{"compound": "non-polar orthorhombic (Pbcn) HfO2 with Al on 6.25% of the cation sites and compensating vacancies on 1.56% of the O sites, with the dopants filling adjacent cation planes in turn, normal to the polar phase's b axis", "system": "no applied stress or strain, modeled with a Hf30Al2O63 cell", "method": "HSE06 on r2SCAN+rVV10 geometries", "remark": "not checked against measurements", "computed VBM–CBM gap (counting any defect levels) [eV]": 5.57}
{"compound": "dissociation of adsorbed BH2Cl into adsorbed BH2 and Cl on Rh(111)", "method": "optB88-vdW//rev-vdW-DF2", "remark": "the same calculation in rev-vdW-DF2 missed its lab check", "barrier height from the adsorbed reactant to the transition state [eV]": 0.40, "transition-state energy relative to the gas-phase reactant [eV]": -1.68}
{"compound": "reaction Ru(EtCp)2* → Ru(cyclo[C(CHCH3)CHCHCHCH])(EtCp)* + H* on Ru(0001) precovered with 3.8 NH per nm²", "system": "periodic surface cell of 1.59 square nanometres", "method": "optB88-vdW//rev-vdW-DF2", "remark": "the same calculation in rev-vdW-DF2 missed its lab check on clean surfaces' barriers", "barrier height from the adsorbed reactant to the transition state [eV]": 0.77, "difference in gas-referenced transition-state energy between the covered and clean surfaces (covered − clean) [eV]": 0.66}
{"compound": "bare wurtzite ZnO(10-10)", "system": "ordered monolayer of the thiol C8H18S (R-SH → RS* + H*, R = octyl, H* on a surface anion), 4.47 molecules per nm², 3 per cell", "method": "rev-vdW-DF2", "remark": "this kind of calculation missed its lab check", "coating thickness t (highest atom of the surface before coating to highest atom of the monolayer, H ignored) [Å]": 10.4}
{"compound": "dissociation step *CCHCHCCHC → *CHCCHCHC + *C on the (111) facet of Ir", "method": "harmonic transition-state theory on rev-vdW-DF2", "remark": "this method missed its lab check on barriers", "log10(k_1/s⁻¹), forward step, T = 200 °C": -0.2, "log10(k_1/s⁻¹), forward step, T = 300 °C": 2.1, "log10(k_1/s⁻¹), forward step, T = 400 °C": 3.8, "log10 of the reverse rate constant in s⁻¹ at 300 °C, per site at unit coverages": 3.2}
{"compound": "gas-phase abstraction Ru(PhEt)(chd) + OH → Ru(cyclo[C(CHCH3)CHCHCHCHCH])(chd) + H2O", "system": "PhEt: ethylbenzene, chd: 1,3-cyclohexadiene", "method": "transition-state theory with Eckart tunneling on ωB97M-V//ωB97X-D3(BJ)", "remark": "not checked against measurements; in ωB97M-V at 300 °C it's limited by collisions, so only an upper bound; overstated, as the saddle lies below the reactants; a second search found a slower path, over a saddle", "log10 k at 100 °C (high-pressure limit, k in cm³ molecule⁻¹ s⁻¹)": -9.3, "log10 k at 200 °C (high-pressure limit, k in cm³ molecule⁻¹ s⁻¹)": -9.2, "log10 k at 300 °C (high-pressure limit, k in cm³ molecule⁻¹ s⁻¹)": -9.4, "log10 k at 400 °C (high-pressure limit, k in cm³ molecule⁻¹ s⁻¹)": -9.6}
{"compound": "gaseous YOBr", "system": "name: bromooxoyttrium", "method": "CCSD(T)//ωB97X-D3(BJ)", "remark": "not checked against measurements", "ionization energy without geometry relaxation [eV]": 9.41, "adiabatic ionisation potential (AIP) [eV]": 9.05, "vertical electron affinity (VEA) [eV]": 1.36, "electron affinity E(optimized neutral) − E(optimized anion) [eV]": 1.48, "anion VDE [eV]": 1.50}
{"compound": "nickel disilicide", "space_group": "Fm-3m, #225", "system": "isolated [100] nanowire with a diameter of 0.86 nm, made, 24 atoms per unit cell, composition Ni8Si16, T = 300 K, transport along the wire axis, projected onto atomic spheres", "method": "r²SCAN", "remark": "magnetic here, unlike the bulk, perhaps spuriously; another spin state competes", "G_undercoordinated/G_total (ballistic) [%]": 86.0}
{"compound": "amorphous InGaZnO4 (cooled at 270 K/ps)", "system": "Zn atom (bonded to 4 O; 3.94 Å from the defect) at an O vacancy (charge 0; the missing O was bonded to 1 In, 1 Ga and 2 Zn; nearest metals Ga at 1.7 Å, In at 1.8 Å, Zn at 2.5 Å, Zn at 2.6 Å and Ga at 3.4 Å)", "method": "r²SCAN", "remark": "not checked against measurements; a learned potential made the glass; with the core hole its sign may differ", "initial-state Zn 1s core-level binding energy shift relative to the Zn average in the defect-free film [eV]": -0.14, "initial-state contribution to the Zn 1s binding energy shift, referenced to the same atom with no defect present [eV]": 0.08}
{"compound": "Zr4Al3 (P6/mmm) (10-10) plane, Zr-terminated, no roughness or adsorbates", "system": "termination whose next layer down is (Al) at a depth of 0.79 Å, minimal surface unit cell", "method": "LAK + Boltzmann transport", "remark": "the same calculation in r2SCAN missed its lab check on pure metals", "diffuse scattering fraction 1 - p (0 for specular scattering)": 0.246, "(ρ_film − ρ_0)·t/2 for a thick film with two identical surfaces, averaged over current directions [μΩ cm nm]": 7.16, "thickness-normalised excess resistivity Δρ·d for one surface of a thick film, current in the [0001] direction [μΩ cm nm]": 1.05, "thickness-normalised excess resistivity Δρ·d for one surface of a thick film, current in the [1-210] direction [μΩ cm nm]": 13.28, "non-specularity 1 − p of electron scattering, unrelaxed geometry (0 if specular)": 0.192, "surface-scattering contribution to the resistivity–thickness product per surface, thick-film limit, for fully diffuse scattering (p = 0) [μΩ cm nm]": 29.07}
{"compound": "reaction 2 Ni2Si(s) + Si2H6(g) → 4 NiSi(s) + 3 H2(g)", "method": "rev-vdW-DF2", "remark": "not checked against measurements", "reaction energy (electronic) [eV]": -1.30, "ΔG at 200 °C with each gas at 1 bar [eV]": -2.25, "ΔG at 300 °C with each gas at 1 bar [eV]": -2.41, "ΔG at 400 °C with each gas at 1 bar [eV]": -2.59}
{"compound": "Si substituting for Mo at the coincidence interface of tetragonal MoSi2(110) with Ru(0001)", "system": "area per antisite 1.24 nm², commensurate at 7:19 surface cells, twist angle of 4.2°, in-plane strains of 1.6% and 1.3% in Ru", "method": "r²SCAN", "remark": "not checked against measurements; an idealized interface, with no sites tried inside the Ru; a lower structure may exist; a lower, rearranged form isn't counted; the conductor would break within itself first", "free-surface segregation energy from a substitutional site in bulk MoSi2 (negative if bound) (antisite atom on the Ru fracture surface) [eV]": -5.27}